First-principles data

When Ni3Bi2S2 in R-3m, no. 166 is calculated with r2SCAN, the reflectance (λ = 450 nm) is 56 %, the reflectance (λ = 550 nm) is 56 %, the reflectance (λ = 633 nm) is 55 % and the reflectance (λ = 650 nm) is 56 %.